formula & case & theory & quadrupole coupling constant C$_{Q}$(²⁷Al) [MHz] & integrated spin magnetization in the atom's Voronoi volume [electrons] \\
\hline
wurtzite aluminum nitride & Mo substituting for Al ($\mathrm{Mo_{Al}}$), charge -1, spin 2, about C1 symmetry, nucleus: Al with 4 N at 1.82 to 1.91 Å, 3.21 Å from the atom with the most spin & r2SCAN on HSE06 geometries & -4.88 & 0.032 \\